DFT results

## orthorhombic Br6CoMn2 (space group Pnnm, No. 58), (110) slab
r2SCAN+rVV10 results
E_surf: 0.2 J m-2

## orthorhombic AgCsI2 (space group Cmcm, No. 63), (131) slab
DFT-r2SCAN results
remark: perhaps lowered by a distortion
E_surf: 0.2 J m-2

## monoclinic ordered FrNdMg0.5Cd0.5Po3 (space group P21/m, No. 11), (001) slab
r2SCAN+rVV10 results
remark: may be polar
E_surf: 0.4 J m-2

## Li4SrLa3V6O18 (space group P4/mmm), (102) surface
DFT-r2SCAN results
E_surf: 1.3 J m-2

## Sn2TcO6 (space group Pbcn), (001) surface
DFT-r2SCAN results
E_surf: 1.6 J m-2

## tetragonal GaGe2Sb (space group I-42d, No. 122), (001) slab
r2SCAN+rVV10 results
E_surf: 0.8 J m-2

## tetragonal IrMn4Pd3 (space group P4mm, No. 99), (001) slab
DFT-r2SCAN results
E_surf: 1.8 J m-2

## tetragonal CoFe2Ni2Pt (space group P4/mmm, No. 123), (101) slab
DFT-r2SCAN results
E_surf: 2.3 J m-2

## tetragonal La3MnO3PTe (space group P4/nmm, No. 129), (001) slab
DFT-r2SCAN results
E_surf: 0.7 J m-2

## D03 Fe3Ni, (311) slab
DFT-r2SCAN results
E_surf: 2.6 J m-2

## rhombohedral Cd2S4Sn3 (space group R-3m, No. 166), (0001) slab
DFT-r2SCAN results
remark: perhaps lowered by a distortion
E_surf: 0.1 J m-2

## tetragonal ordered Mg0.25Zn0.75Se (space group I-42m, No. 121), (001) slab
DFT-r2SCAN results
E_surf: 0.6 J m-2

## Sn2Ge (space group C2/m), (10-1) surface
DFT-r2SCAN results
E_surf: 0.9 J m-2

## Hf4MnCo3 (space group Im-3m), (321) surface
r2SCAN+rVV10 results
E_surf: 2.6 J m-2

## triclinic Au7Pd4Y (space group P-1, No. 2), (011) slab
DFT-r2SCAN results
E_surf: 1.1 J m-2

## tetragonal Co4Si2Y (space group P42/mnm, No. 136), (100) slab
DFT-r2SCAN results
E_surf: 2.0 J m-2

## monoclinic As4Te4 (space group P21/c, No. 14), (010) slab
r2SCAN+rVV10 results
E_surf: 0.2 J m-2

## Sc3B4C (space group R-3m), (01-18) surface
DFT-r2SCAN results
E_surf: 2.0 J m-2

## orthorhombic Cr3Se2Te (space group Cmcm, No. 63), (312) slab
r2SCAN+rVV10 results
E_surf: 0.7 J m-2

## CaYMnZrO6 (space group Cc), (110) surface
DFT-r2SCAN results
E_surf: 1.2 J m-2

## Sr2FeTi2N5 (space group Immm), (107) surface
DFT-r2SCAN results
E_surf: 1.3 J m-2

## tetragonal As2Ba3InLiO5Sc2 (space group I-4m2, No. 119), (105) slab
DFT-r2SCAN results
remark: may be polar
E_surf: 0.8 J m-2

## orthorhombic LiAlH4 (lithium aluminium hydride) (space group Pnc2, No. 30), (110) slab
DFT-r2SCAN results
E_surf: 0.5 J m-2

## monoclinic AsCd3Cr8InS12Se3 (space group Pm, No. 6), (010) slab
DFT-r2SCAN results
E_surf: 0.9 J m-2